Calculations on the (100) surface of Nb₂CuSi₂ (niobium copper silicide) in Immm, #71 (slab thickness = 3.7 Å) with WC (remark: doubtful: it includes the strain energy of another functional's geometry) yield a surface energy σ of 2.6 J m-2. With DFT (r2SCAN), we obtain for the point defect Mn_Fe (next to 4 B, 5 Co, 3 Fe and 3 Ni) in Fe₃Co₄NiB₄ (iron cobalt nickel boride) in Cm, #8 (site fraction 1/9) an a of 7.087 Å, a b lattice parameter of 4.165 Å, a lattice constant c of 7.177 Å, a doped-site bond distance d_avg, averaged over the 15 nearest neighbours of 2.483 Å and a relative variation of the volume per atom of 0.350 %. With r²SCAN+SOC, we obtain for the Ti-Rh-Pt compound Ti₃Rh₂Pt₂ in C2/m, #12 (remark: doubtful: it includes the strain energy of another functional's geometry) a ΔHf of -0.9 eV/atom. Calculations on the (101) surface of Hf-V-Ga compound HfV₂Ga₄ in I4/mmm, #139 (slab thickness = 8.0 Å) with DFT (r2SCAN) yield an average nearest-neighbor distance ⟨dNN⟩ of 2.541 Å, a distance between the top and bottom atomic planes of the slab of 6.521 Å and a minimum atomic pair distance r_min of 2.369 Å. With hybrid DFT (HSE06), we obtain for the point defect Pb_As (site 1 of 2) in SrLaAs₂O₈ in I-4, #82 (site fraction 1/4) (remark: doubtful: it includes the strain energy of another functional's geometry) a substitution energy E_sub of 6.0 eV. Calculations on a (010) slab of Co₂Ni₃As₂ (cobalt nickel arsenide) (~11 Å thick, indexed on the ordered crystal's axes) with DFT (r2SCAN) (remark: doubtful: the cell isn't fully relaxed) yield a density of states within about 0.2 eV of the Fermi energy of 0.605 states/eV per atom, a spin polarization around the Fermi energy of -27.34 % and a largest single-site spin moment (m_max) of 1.773 μ_B. With DFT-PBEsol, we obtain for the (100) surface of Y-In-Sn compound Y₂InSn₂ in P4/mbm, #127 (slab thickness = 7.7 Å) a surface energy σ of 0.9 J m-2. With hybrid DFT (HSE06), we obtain for a TlHfS₂Cl(100) slab in P2₁/m, #11 (slab thickness = 16.0 Å) a theoretical Eg^dir of 2.508 eV. With SevenNet-l3i5 (machine-learned potential), we obtain for a neutral Ni-on-Rh antisite in Ba2RhNi in R3m (28-atom cell, from the pure elements) an E_form of 0.6 eV. With HISS, we obtain for the (110) surface of Co-Pt-Cu compound Co₂Pt₂Cu in Imm2, #44 (slab thickness = 8.5 Å) (remark: doubtful: the run may have ended in a false, metastable or unconverged electronic or spin state) a magnetization M of 1.0 Bohr magnetons per atom. Calculations on a sheet of Sb2SSe2 in R-3m (1 layer) with r²SCAN+D4 yield an EA of 4.8 eV. With DFT-PBEsol, we obtain for the point defect Au_Mn⁰ in Mn-Au-Al compound MnAu₅Al in P4/mmm, #123 (28 atoms/cell) a density of states within about 0.4 eV of the Fermi energy of 0.358 states/eV per atom, a spin polarization around the Fermi energy of -5.95 %, a total spin moment per cell of 4.42 μ_B and a largest single-site spin moment (m_max) of 4.232 μ_B.